DFT-PBEsol predicts that the point defect Sn<sub>Nb</sub> in potassium hexafluoroniobate(V) (KNbF<sub>6</sub>) (P4<sub>2</sub>/mcm) (on 1 of 4 sublattice sites) (remark: doubtful: it includes the strain energy of another functional's geometry) has a substitutional energy of 7.7 eV.
PET-OMAD-S (machine-learned potential) gives the point defect Hf<sub>Ti</sub> in ordered Zr<sub>0.5</sub>Ti<sub>0.5</sub>C (R-3m) (on 1 of 7 sublattice sites) a substitutional energy of -0.2 eV.